Computed values

| formula | space group | theory | remark | hole mass (harmonic mean over directions) [m_e] |
|---|---|---|---|---|
| Hf2SrPbO6 | Fm-3m | PBE | doubtful | 1.428 |